- wurtzite GaN (P6_3mc), B–Fe complex (B_Ga–Fe_Ga), N↑ − N↓ equivalent to 5 μB at q = 0 and 4 μB at q = -1: r2SCAN meta-GGA (remark: such energies were too low in their lab check) optical ionization energy (vertical) for electron detrapping from charge -1 0.52 eV, vertical PL energy, valence band hole captured by the defect at q = -1 1.84 eV
- beta-Ga2O3, Al–vacancy complex (Al_Ga–V_O), O site with 3 Ga neighbours at a mean 1.91 Å and Ga site with 6 O neighbours at a mean 2.00 Å, magnetic moment 0 μ_B at q = +2 and 1 μ_B at q = +1, metastable configuration at q = +2: DD-r2SCAN (remark: one charge is never the lowest (negative U); the pair isn't bound at some charges; such values missed their lab check) optical ionization energy (vertical) for electron detrapping from charge +1 3.62 eV
- zinc-blende GaAs, O–vacancy complex (O_As–V_As), net magnetization 1 μB (q = -1), 0 μB (q = -2), metastable geometry for q = -1: HSE06 hybrid DFT (remark: one charge is never the lowest (negative U); the same atoms are lower as another defect; such energies were too low in their lab check) optical ionization energy (vertical) for electron detrapping from charge -2 0.65 eV, vertical PL energy, valence band hole captured by the defect at q = -2 0.70 eV
- monoclinic HfO2 (P21/c), N on O's site next to a vacancy of O, on the O site with 4 Hf neighbours at a mean 2.20 Å and the O site with 4 Hf neighbours at a mean 2.20 Å, net spin 0 μB at charge -1 and 1 μB at charge -2, in a metastable form at charge -2: HISS (remark: the pair isn't bound at some charges; such values missed their lab check) optical ionization energy (vertical) for electron detrapping from charge -2 1.03 eV
- bixbyite In2O3, In-site Re, In site with 6 O ligands, mean bond length 2.19 Å, net spin moment 1 μB when the charge is +3 and 2 μB when it is +2: HSE06 hybrid DFT (remark: such energies were too low in their lab check) optical ionization energy (vertical) for electron detrapping from charge +2 2.01 eV
- sinoite (Si2N2O), Si-site Bi, N↑ − N↓ equivalent to 0 μB at q = -1 and 1 μB at q = -2: DD-r2SCAN (remark: it has rearranged away from the named sites; one charge is never the lowest (negative U); such values missed their lab check) optical ionization energy (vertical) for electron detrapping from charge -2 2.46 eV, vertical PL energy, valence band hole captured by the defect at q = -2 5.59 eV
- C (Fd-3m), B–H complex (B_C–H_i), N↑ − N↓ equivalent to 0 μB at q = 0 and 1 μB at q = -1: DD-r2SCAN (remark: the pair isn't bound at some charges; such values missed their lab check) optical ionization energy (vertical) for electron detrapping from charge -1 2.94 eV, vertical PL energy, valence band hole captured by the defect at q = -1 2.64 eV
- wurtzite BeO (P6_3mc), Be-site B, N↑ − N↓ equivalent to 0 μB at q = -1 and 1 μB at q = -2: HSE06 hybrid DFT (remark: it has rearranged away from the named sites; one charge is never the lowest (negative U); such energies were too low in their lab check) optical ionization energy (vertical) for electron detrapping from charge -2 3.37 eV, vertical PL energy, valence band hole captured by the defect at q = -2 6.19 eV
- beta-Si3N4, B–C complex (B_Si–C_Si), N↑ − N↓ equivalent to 0 μB at q = -1 and 1 μB at q = -2: r2SCAN meta-GGA (remark: the pair isn't bound at some charges; such energies were too low in their lab check) optical ionization energy (vertical) for electron detrapping from charge -2 2.42 eV, vertical PL energy, valence band hole captured by the defect at q = -2 2.57 eV
- HfZrO4 (Pc), Hf-site Zn, N↑ − N↓ equivalent to 1 μB at q = -1 and 0 μB at q = -2: r2SCAN meta-GGA (remark: one charge is never the lowest (negative U); the host also self-traps holes; such energies were too low in their lab check) vertical absorption energy for exciting a valence band electron to the defect at charge -1 1.43 eV
- rhombohedral LaAlO3 (R-3c), Cu on Al's site, net spin 1 μB at charge -1 and 0 μB at charge -2: HSE06 hybrid DFT (remark: such energies were too low in their lab check) optical ionization energy (vertical) for electron detrapping from charge -2 2.38 eV, vertical PL energy, valence band hole captured by the defect at q = -2 3.08 eV, vertical absorption energy for exciting a valence band electron to the defect at charge -1 5.45 eV
- diamond cubic Si (Fd-3m), C on Si's site next to Sb on Si's site, net spin 0 μB at charge +1 and 1 μB at charge 0: DD-r2SCAN (remark: the pair isn't bound at some charges; such values missed their lab check) optical ionization energy (vertical) for electron detrapping from charge 0 0.75 eV, vertical PL energy, valence band hole captured by the defect at q = 0 0.40 eV
- cubic Y2O3, Y-site Co, 6-fold O-coordinated Y site, mean distance 2.28 Å, total magnetic moment 3 μB for q = -1 and 2 μB for q = -2, metastable configuration for q = -1: HISS (remark: such values missed their lab check) optical ionization energy (vertical) for electron detrapping from charge -2 2.27 eV
- m-ZrO2, Zr-site Pt, N↑ − N↓ equivalent to 2 μB at q = +2 and 1 μB at q = +1: HSE06 hybrid DFT (remark: the same atoms are lower as another defect; the host also self-traps holes; such energies were too low in their lab check) vertical absorption energy for exciting a valence band electron to the defect at charge +2 1.08 eV
- sapphire (Al2O3), Al-site As, net magnetization 1 μB (q = -3), 0 μB (q = -4), metastable geometry for q = -4: HSE06 hybrid DFT (remark: one charge is never the lowest (negative U); an unsure charge correction; such energies were too low in their lab check) optical ionization energy (vertical) for electron detrapping from charge -4 2.49 eV, vertical PL energy, valence band hole captured by the defect at q = -4 5.62 eV
- zinc-blende ZnSe (F-43m), vacancy of Se, net spin 0 μB at charge +2 and 1 μB at charge +1: HISS (remark: one charge is never the lowest (negative U); such values missed their lab check) optical ionization energy (vertical) for electron detrapping from charge +1 1.71 eV, vertical PL energy, valence band hole captured by the defect at q = +1 1.15 eV
- quartz (SiO2) (P3_221), Hf–Na complex (Hf_Si–Na_i), N↑ − N↓ equivalent to 0 μB at q = +1 and 1 μB at q = 0: HSE06 hybrid DFT (remark: one charge is never the lowest (negative U); such energies were too low in their lab check) optical ionization energy (vertical) for electron detrapping from charge 0 2.59 eV, vertical PL energy, valence band hole captured by the defect at q = 0 5.23 eV
- 4H-SiC (P63mc), O on C's site next to interstitial H, on the quasi-cubic site of C, net spin 1 μB at charge 0 and 0 μB at charge -1, in a metastable form at charge 0: DD-r2SCAN (remark: such values missed their lab check) optical ionization energy (vertical) for electron detrapping from charge -1 1.91 eV, vertical PL energy, valence band hole captured by the defect at q = -1 1.59 eV
- diamond-cubic Ge, C–C complex (C_Ge–C_Ge), net magnetization 0 μB (q = -2), 1 μB (q = -3), metastable geometry for q = -2: HSE06 hybrid DFT (remark: the pair isn't bound at some charges; such energies were too low in their lab check) optical ionization energy (vertical) for electron detrapping from charge -3 0.26 eV, vertical PL energy, valence band hole captured by the defect at q = -3 0.53 eV
- zinc-blende GaSb (F-43m), Sb vacancy, N↑ − N↓ equivalent to 0 μB at q = +1 and 1 μB at q = 0: HSE06 hybrid DFT (remark: one charge is never the lowest (negative U); such energies were too low in their lab check) optical ionization energy (vertical) for electron detrapping from charge 0 0.68 eV, vertical PL energy, valence band hole captured by the defect at q = 0 0.08 eV
- A-type La2O3, O interstitial, net magnetization 0 μB (q = 0), 1 μB (q = -1), metastable geometry for q = -1: HISS (remark: one charge is never the lowest (negative U); such values missed their lab check) optical ionization energy (vertical) for electron detrapping from charge -1 1.34 eV
- InGaZnO4 (P2/m), Al–vacancy complex (Al_Ga–V_Ga), no cation disorder, net spin moment per supercell 1 μB in charge state 0 and 0 μB in charge state -1: r2SCAN meta-GGA (remark: the spin is unsure; one charge is never the lowest (negative U); such energies were too low in their lab check) optical ionization energy (vertical) for electron detrapping from charge -1 1.67 eV, vertical PL energy, valence band hole captured by the defect at q = -1 0.12 eV